DFT results

* ordered Cs$_{0.5}$Rb$_{0.5}$Te$_{0.5}$Se$_{0.5}$ [P3m1]: r²SCAN + SOC spin-orbit-induced spin splitting in the valence band 0.00 meV, spin-splitting energy ΔE (CB) 0.00 meV
* ZnCa$_{2}$BaSe$_{4}$ [Cmcm]: r²SCAN + SOC spin-orbit-induced spin splitting in the valence band 0.00 meV, valence-band linear Rashba/Dresselhaus spin-splitting coefficient 0.00 eV Å, spin-splitting energy ΔE (CB) 0.00 meV, CB spin-splitting coefficient α 0.00 eV Å
* C$_{7}$H$_{8}$Cl$_{3}$N$_{4}$ORe [P$\bar{1}$]: r²SCAN + SOC spin-orbit-induced spin splitting in the valence band 0.00 meV, valence-band linear Rashba/Dresselhaus spin-splitting coefficient 0.00 eV Å, spin-splitting energy ΔE (CB) 0.00 meV, CB spin-splitting coefficient α 0.00 eV Å
* CaN$_{2}$H$_{4}$ [P2$_{1}$/c]: r²SCAN + SOC spin-orbit-induced spin splitting in the valence band 0.00 meV, valence-band linear Rashba/Dresselhaus spin-splitting coefficient 0.00 eV Å, spin-splitting energy ΔE (CB) 0.00 meV, CB spin-splitting coefficient α 0.00 eV Å
* Tl$_{4}$OF$_{2}$ [I$\bar{4}$2m]: r²SCAN + SOC spin-orbit-induced spin splitting in the valence band 6 meV, spin-splitting energy ΔE (CB) 5 meV
* Pb$_{3}$Se$_{2}$I$_{2}$ [C2/m]: r²SCAN + SOC spin-orbit-induced spin splitting in the valence band 0.00 meV, valence-band linear Rashba/Dresselhaus spin-splitting coefficient 0.00 eV Å, spin-splitting energy ΔE (CB) 0.00 meV, CB spin-splitting coefficient α 0.00 eV Å
* C$_{14}$H$_{18}$N$_{2}$O$_{3}$S [P$\bar{1}$]: r²SCAN + SOC spin-orbit-induced spin splitting in the valence band 0.00 meV, valence-band linear Rashba/Dresselhaus spin-splitting coefficient 0.00 eV Å, spin-splitting energy ΔE (CB) 0.00 meV, CB spin-splitting coefficient α 0.00 eV Å
* Fr2YCuCl6 [Fm-3m]: r²SCAN + SOC spin-orbit-induced spin splitting in the valence band 0.00 meV, valence-band linear Rashba/Dresselhaus spin-splitting coefficient 0.00 eV Å, spin-splitting energy ΔE (CB) 0.00 meV, CB spin-splitting coefficient α 0.00 eV Å
* U2SiO8·2H2O [Fddd]: r²SCAN + SOC spin-orbit-induced spin splitting in the valence band 0.00 meV, valence-band linear Rashba/Dresselhaus spin-splitting coefficient 0.00 eV Å, spin-splitting energy ΔE (CB) 0.00 meV, CB spin-splitting coefficient α 0.00 eV Å
* BaCa3Se4 [P4/mmm]: r²SCAN + SOC spin-orbit-induced spin splitting in the valence band 0.00 meV, valence-band linear Rashba/Dresselhaus spin-splitting coefficient 0.00 eV Å, spin-splitting energy ΔE (CB) 0.00 meV, CB spin-splitting coefficient α 0.00 eV Å
* TaMgBiO$_{5}$ [Pbca]: r²SCAN + SOC spin-orbit-induced spin splitting in the valence band 0.00 meV, valence-band linear Rashba/Dresselhaus spin-splitting coefficient 0.00 eV Å, spin-splitting energy ΔE (CB) 0.00 meV, CB spin-splitting coefficient α 0.00 eV Å
* SnCaTe$_{2}$ [P4/mmm]: r²SCAN + SOC spin-orbit-induced spin splitting in the valence band 0.00 meV, valence-band linear Rashba/Dresselhaus spin-splitting coefficient 0.00 eV Å, spin-splitting energy ΔE (CB) 0.00 meV, CB spin-splitting coefficient α 0.00 eV Å